Within DFT (LDA), SrNiPdGaSi (space group Pma2) (remark: doubtful: it includes the strain energy of another functional's geometry) is found to have a ΔHf of -0.67 eV atom⁻¹.

In the lab, ZnGa2S4 (defect chalcopyrite, I-4) shows a density of 3.8 g/cm³ (structure uncertain). ZnGa2S4 (space group P-3m1) was studied in HSE06+D3, where its unit-cell parameter a equals 3.688 angstrom, its lattice parameter c equals 24.49 angstrom, its calculated density equals 3.834 g/cm³, its mean nearest-neighbour distance equals 2.281 angstrom, its minimum first-shell distance around Ga equals 2.189 angstrom and its longest Ga bond length in the first coordination shell equals 2.617 angstrom.

Experiment gives unstrained MgSe (zinc blende, F-43m) a band gap of 4.05 eV (300 K). zinc-blende MgSe (space group F-43m) (+3.38% shear strain between [001] and [110]) was studied in GLLB-SC, where its calculated minimum direct band gap equals 4.809 eV.

Within BEEF-vdW, CS2 (space group Pbcn) (remark: doubtful) is found to have an electron effective mass of 1.97 m0.

Within DFT-PBEsol, TiVN2 (space group R-3m) is found to have a DOS near EF (about ±0.2 eV) of 0.566 states/eV per atom.

SrMg5Bi4 (space group P-3m1) was studied in DFT-PBEsol (remark: doubtful: the gap is so narrow that the bands may be crossed or inverted), where its calculated minimum direct band gap equals 0.138 eV.

CI2Se4 (space group Pna2_1) was studied in DFT (LDA) (remark: doubtful: it relaxed to a cell whose proportions differ from the given one's by over 8%), where its cell volume per atom equals 27.9 A^3/atom.

Within DFT-PBEsol, ordered TiP0.5Sb0.5 (space group P6_3/mmc) (-1% [11-20] uniaxial strain) is found to have a cell volume per atom of 17.4 A^3/atom.

Within r2SCAN+SOC, TiTaMoIr (space group F-43m) is found to have a calculated Eg of 0.00 eV.

Ba2PtCoSb2 (space group P-6m2) was studied in DFT-HSE06, where its calculated Eg equals 0.00 eV.

Within SevenNet-l3i5 (machine-learned potential), AuYO2 (space group R-3m) is found to have a cell volume per atom of 17.1 A^3/atom.

Within SevenNet-l3i5 (machine-learned potential), Co2In3MnS8 (space group R-3m) is found to have a B0 of 66 GPa.

MgMn2Rh3 (space group P4/mmm) was studied in DFT-PBEsol, where its R(589 nm) equals 57.89 %, its k at 589 nm equals 3.544, its refractive index n (λ = 193 nm) equals 0.948 and its k at 193 nm equals 1.924.

Within DFT-r2SCAN, BaCuTe2 (space group P4/nmm) (+0.5% biaxial strain in the (001) plane) is found to have a unit-cell parameter a of 4.934 angstrom, a lattice parameter c of 10.28 angstrom, a calculated density of 6.051 g/cm³, a mean nearest-neighbour distance of 2.836 angstrom, a minimum first-shell distance around Cu of 2.551 angstrom and a longest Cu bond length in the first coordination shell of 2.721 angstrom.

KNa4I5 (space group Immm) was studied in PET-OMat-S (machine-learned potential), where its B0 equals 14 GPa.

Within GFN1-xTB (tight binding), Ga5NAs4 (space group Imm2) is found to have a Debye temperature derived from elastic moduli of 300.6 K.

RuIr4Si5 (space group Cmmm) was studied in vdW-DF2 (remark: doubtful: it includes the strain energy of another functional's geometry), where its ΔHf equals 0.02 eV atom⁻¹.

Lu2FeGaC (space group P4/mmm) was studied in r2SCAN+rVV10, where its calculated Eg equals 0.00 eV.

Within SOGGA, Sc3AuIn2 (space group P4/mmm) is found to have a B0 of 86 GPa.

Within HSE06+D3(BJ), C4H5NO4S (space group P-1) is found to have a calculated minimum direct band gap of 5.029 eV.

ZrSnPtSe6 (space group P3m1) ((0001)-plane biaxial strain: +3%) was studied in r2SCAN+D3(BJ), where its cell volume per atom equals 25.0 A^3/atom.

Within rev-vdW-DF2, MoPt2 (space group Immm) (pressurized to 8 GPa) is found to have a calculated Eg of 0.00 eV.

Ni7Ga (space group I4/mmm) (lattice parameters set to Fe7Ga values) was studied in BLYP, where its magnetic moment per atom equals 0.26 μB per atom.

C4H5N3O2 (space group P1) (+2% [010] uniaxial strain) was studied in DD-r2SCANH, where its calculated minimum direct band gap equals 5.129 eV.